| Compound | Space group | System | Theory | Remark | Result |
|---|---|---|---|---|---|
| monoclinic HfO₂ | P2₁/c, #14 | W–vacancy defect pair (W_{Hf}–v_{Hf}), net spin 1 μB at charge -1 and 0 μB at charge -2 | DFT-r2SCAN | one charge is never the lowest (negative U); the host also self-traps holes; from an extrapolated curve; such barriers missed their lab check, and real ones can be far lower | classical barrier for hole capture at charge state -2 (configuration-coordinate diagram) 0.04 eV; Marcus barrier for valence-band hole capture by the -2 charge state 0.06 eV |
| GaN | - | S–Sn defect pair (S_{N}–Sn_{Ga}), net spin 0 μB at charge +2 and 1 μB at charge +1, in a metastable form at charge +2 | DD-r2SCAN | the pair isn't bound at some charges; from an extrapolated curve; such barriers missed their lab check, and real ones can be far lower | classical barrier for electron capture at charge state +2 (configuration-coordinate diagram) 0.03 eV; nonradiative electron capture barrier in the Marcus approximation, charge state +2 before capture 0.04 eV; Marcus barrier for valence-band hole capture by the +1 charge state 1.56 eV |
| HfZrO₄ | Pc, #7 | W–H defect pair (W_{Hf}–Hᵢ), net spin 1 μB at charge -2 and 0 μB at charge -3, in a metastable form at charge -2 | HISS | such barriers missed their lab check, and real ones can be far lower | classical barrier for electron capture at charge state -2 (configuration-coordinate diagram) 0.01 eV; nonradiative electron capture barrier in the Marcus approximation, charge state -2 before capture 0.01 eV |
| β-Ga₂O₃ | C2/m, #12 | H–O defect pair (Hᵢ–Oᵢ), net spin 1 μB at charge 0 and 0 μB at charge -1, in a metastable form at charge -1 | HISS | one charge is never the lowest (negative U); such barriers missed their lab check, and real ones can be far lower | classical barrier for electron capture at charge state 0 (configuration-coordinate diagram) 0.00 eV; nonradiative electron capture barrier in the Marcus approximation, charge state 0 before capture 0.00 eV |